rev-vdW-DF2 predicts that the reaction Mo(PhEt)* + O* → Mo(cyclo[C(CHCH3)CHCHCHCHCH])* + OH* on Mo(321) (PhEt: ethylbenzene) has a stretched C-H bond length in the TS geometry (bond breaking) of 1.51 Å, a r(H···O) of the newly forming bond in the transition structure of 1.14 Å, an absolute value of the transition-state imaginary frequency, frozen slab of 780 cm^-1, a net atomic Bader charges summed over the adsorbate in the transition state of -2.03 e and a zero-point vibrational energy correction to the forward reaction barrier of -0.12 eV.
rev-vdW-DF2 predicts that the reaction CH2CC* + O* → CHCC* + OH* on the Ru(0001) surface has a stretched C-H bond length in the TS geometry (bond breaking) of 1.45 Å, a r(H···O) of the newly forming bond in the transition structure of 1.20 Å, an absolute value of the transition-state imaginary frequency, frozen slab of 1479 cm^-1, a net atomic Bader charges summed over the adsorbate in the transition state of -1.41 e and a zero-point vibrational energy correction to the forward reaction barrier of -0.17 eV.
rev-vdW-DF2 gives the reaction Rh(EtCp)* → Rh(cyclo[C(CHCH3)CHCHCHCH])* + H* on Rh(211) a stretched C-H bond length in the TS geometry (bond breaking) of 1.43 Å, an absolute value of the transition-state imaginary frequency, frozen slab of 575 cm^-1, a net atomic Bader charges summed over the adsorbate in the transition state of -0.03 e and a zero-point vibrational energy correction to the forward reaction barrier of -0.15 eV.
rev-vdW-DF2 gives the reaction CH2CHCH2* → CH2CHCH* + H* on Ni-terminated δ-Ni2Si(100) (axes b < a < c) a stretched C-H bond length in the TS geometry (bond breaking) of 1.99 Å, an absolute value of the transition-state imaginary frequency, frozen slab of 341 cm^-1, a net atomic Bader charges summed over the adsorbate in the transition state of -0.42 e and a zero-point vibrational energy correction to the forward reaction barrier of -0.17 eV.